First-principles data

1. orthorhombic AgCuAu2Sn2 (Cmcm): PBEsol atomic volume 18.8 A^3/atom